Computed values

The (010) face of Hf$_2$ZrTa$_2$FeOs$_6$Ir$_3$Al$_5$ [P1] (without spin polarization) was studied in r²SCAN (remark: may be polar), where its γ$_{surf}$ equals 3.0 J/m^2.

Within PBEsol, Zr4Nb4Si8Sb4Se3S [P4mm] is found to have a magnetization M of 0.0 μB per atom.

NaAgAuTaO$_4$ [P2/c] was studied in HSE06, where its theoretical smallest direct gap equals 2.94 eV, its theoretical band-gap energy (incl. SOC) equals 2.67 eV, its ρ equals 8.14 g/cm^3 and its E$_{hull}$ (compound itself excluded from the hull) equals 32 meV per atom.

Within r²SCAN, Ca$_3$B$_2$N$_4$ [Cmce] is found to have an optical dielectric constant calculated with r2SCAN of 3.96.

Within r²SCAN, NiSiP [P2$_1$3] is found to have an atomic volume of 14 Å³ per atom.

Ni$_2$(Se$_2$O$_7$)(SeO$_4$) [Amm2] was studied in r2SCAN+U+rVV10, where its magnetization M equals 0.0 μB per atom.

Cd$_6$TiO$_8$ [Fm$\bar{3}$m] was studied in HSE06, where its magnetization M equals 0.0 μB per atom.

The (0001) face of SrY$_3$Zn$_2$Si$_2$Sb$_2$ [R$\bar{3}$m] was studied in r²SCAN, where its work function equals 2.5 eV.

Ag$_4$Ru$_4$O$_{13}$ [P2/c] was studied in r²SCAN (remark: the magnetic order is undecided), where its magnetization M equals 0.0 μB per atom.

A neutral Cd vacancy in Cd$_6$Te$_5$S [P3m1] (in the cadmium-rich limit) was studied in r2SCAN+rVV10, where its defect formation enthalpy ΔH$_f$ equals 2.5 eV.

Within r2SCAN+rVV10, AgTaF8 [Cmcm] is found to have an incompressibility of 35 GPa.

Mn$_7$SbO$_8$(AsO$_4$) [Imma] was studied in r2SCAN+U (remark: the magnetic order is undecided), where its magnetization M equals 0.2 μB per atom.

Bi$_3$Rh$_3$O$_{11}$ [Pn$\bar{3}$] was studied in r²SCAN, where its ρ equals 9.13 g/cm^3, its E$_{hull}$ (compound itself excluded from the hull) equals -13 meV per atom, its atomization energy per atom equals 4.31 eV/atom and its DOS at the Fermi level equals 0.18 per eV per atom.

CsRu2Sb2 [I4/mmm] was studied in r2SCAN+rVV10, where its atomic volume equals 28 Å³ per atom.

ordered Mg$_{0.5}$Zn$_{0.5}$S [I$\bar{4}$2d] was studied in r2SCAN+rVV10, where its shear modulus equals 26 GPa and its tensile modulus equals 70 GPa.

Within r2SCAN+rVV10, the (211) face of B$_5$AsP$_4$ [I$\bar{4}$] is found to have a γ$_{surf}$ of 2.4 J/m^2.

KBa$_2$SrRu$_2$O$_9$ [P6$_3$/mmc] was studied in r2SCAN, harmonic, where its min ω$_{opt}$(Γ) (r2SCAN, < 0 if imaginary) equals -81 cm-1, its highest Γ-point phonon frequency without LO-TO splitting (r2SCAN) equals 820 cm-1, its r2SCAN minimum phonon frequency ω$_{min}$ over cell-doubling modes (< 0 if imaginary) equals -69 cm-1, its softest unstable phonon frequency calculated with the r2SCAN functional (negative, or 0 if there is none) equals -81 cm-1 and its highest phonon frequency calculated with r2SCAN equals 820 cm-1.

Within HSE06, ZnBe$_4$O$_5$ [Cmc2$_1$] is found to have a theoretical bandgap of 6.6 eV.

AgCuVO$_4$ [Pnma] was studied in HSE06, where its theoretical smallest direct gap equals 3.01 eV.

Within r2SCAN+rVV10, CuHgZnAlTe$_4$ [I$\bar{4}$] is found to have a formation energy from the elements of -0.4 eV/atom.

The (0001) face of Cr$_9$Si$_2$O$_{15}$(CH$_3$)$_2$(BO$_3$) [P$\bar{1}$] was studied in r2SCAN+U+rVV10, where its VBM depth below vacuum equals 6.1 eV.

Within r2SCAN+rVV10, Cs12Ag5BiAuTa5Te22Se2 [C2] is found to have a formation energy from the elements of -0.8 eV/atom.

Ag7S4 [P21] was studied in r²SCAN, where its formation energy from the elements equals -0.1 eV/atom.

Within r²SCAN, Mn$_3$Pt$_7$Au$_2$ [C222$_1$] is found to have a formation energy from the elements of -0.4 eV/atom.